formula & space group & case & theory & remark & substitution energy [eV] \\
\hline
Pd₃Al & I4/mcm & Sn on the Al site, 1 in 8 & HSE06 & - & 0.67 \\
AuCu₂Zn & Pmmm & Ag on the Cu site, 1 in 16 & r2SCAN & - & 0.27 \\
wurtzite-stannite Cu₂ZnSiS₄ & - & Ca on the Cu site, 1 in 8 & r2SCAN & - & -0.77 \\
BaTiAs2O8 & C2/m & Si substituting for As, 1 in 8 & N12 & doubtful: it includes the strain energy of another functional's geometry & -2.46 \\
SiO2 & P1 & Cd substituting for Si (site 2 of 4), 1 in 8 & WC & doubtful: it includes the strain energy of another functional's geometry & 9.95 \\
GeBi₄Te₇ & P3̄m1 & Ni on the Bi site (site 2 of 2), 1 in 12 & MACE-MPA-0 (machine-learned potential) & doubtful: it includes the strain energy of another functional's geometry & 1.16 \\
Pt₂In₃ & P3̄m1 & Zn on the In site (11-fold site), 1 in 18 & r2SCAN & - & 0.27 \\
chalcopyrite CdGeP2 & I-42d & Fe substituting for Cd, 1 in 8 & HSE06 & - & 0.05 \\
NaCr3O8 & C2/m & N substituting for O (site 3 of 3), 1 in 24 & r2SCAN+rVV10 & - & 4.16 \\
La₂Cu₄AlSn₃ & C222 & Zn on the Sn site (4-fold site), 1 in 9 & r2SCAN+SOC & - & 0.55 \\
Au₂Cu & I4/mmm & Cd on the Au site, 1 in 18 & r2SCAN & doubtful & -0.26 \\
gamma2-Mn₅Al₈ & R3m & Ag on the Mn site (next to 6 Al and 6 Mn), 1 in 10 & SevenNet-0 (machine-learned potential) & - & 1.51 \\
Cd₅ZnS₅Te & P3m1 & In on the Cd site (site 1 of 5), 1 in 20 & r2SCAN+D4 & - & 1.04 \\
Ca₂Pd₃Si & R3̄m & Ge on the Si site, 1 in 4 & HSE06 & - & 0.01 \\
CdHg₃Se₄ & Pmn2₁ & P on the Se site (site 1 of 3), 1 in 16 & vdW-DF2 & doubtful: it includes the strain energy of another functional's geometry & 1.44 \\
Cu₃AsSe₄ & P4̄3m & Si on the As site, 1 in 8 & PBEsol & - & -1.12 \\
FeSi-type RuSi & P213 & Ti substituting for Ru, 1 in 16 & r2SCAN & - & 0.08 \\
Ti₃Mo₃PtAl & R3 & Ga on the Al site, 1 in 4 & r2SCAN & - & -0.05 \\
Ni₃Pb₂S₂ & R3̄m & Zn on the Ni site, 1 in 12 & AM05 & doubtful & 0.68 \\
NaBS₂ & R3̄c & As on the S site (2-fold site), 1 in 24 & r2SCAN & - & 2.69 \\
kesterite Cu₂ZnGeTe₄ & - & Na on the Cu site (site 2 of 2), 1 in 8 & MACE-MPA-0 (machine-learned potential) & - & -0.80 \\
ScRhPt2 & P4/mmm & Ta substituting for Sc, 1 in 8 & SOGGA & - & 0.13 \\
Sr₂NbN₃ & C2/c & Ta on the Nb site, 1 in 4 & PBEsol & - & -0.33 \\
HgZn2O3 & Fdd2 & Ga substituting for Zn (site 1 of 3), 1 in 8 & optPBE-vdW & doubtful: it includes the strain energy of another functional's geometry & -1.11 \\
Cu₃PSe₄ & I4̄2m & Mo on the P site, 1 in 5 & MACE-MPA-0 (machine-learned potential) & - & -0.24 \\
Ge₅Si₉C₂ & Pmm2 & As on the Ge site (next to 1 C), 1 in 20 & HSE06 & - & 0.67 \\
Cd3Hg3S4Te2 & P3m1 & I substituting for Te (site 1 of 2), 1 in 6 & HSE06 & doubtful: it includes the strain energy of another functional's geometry & 0.13 \\
Au₃InBi₂ & C2/m & Zn on the In site, 1 in 6 & PBEsol & - & 0.47 \\
hexagonal WSi₂ & P6₂22 & Al on the W site, 1 in 9 & BLYP & doubtful: it includes the strain energy of another functional's geometry & 2.50 \\
BaPbHf₂O₆ & Amm2 & In on the Hf site, 1 in 6 & MACE-MPA-0 (machine-learned potential) & - & 7.02 \\
HfS3 & P21/m & Ga substituting for S (site 2 of 3), 1 in 24 & r2SCAN+D3(BJ) & - & 1.49 \\
Cu₂HgSnS₂Se₂ & C2 & Br on the S site, 1 in 8 & PET-OMat-S+D3(BJ) (machine-learned potential) & - & 0.32 \\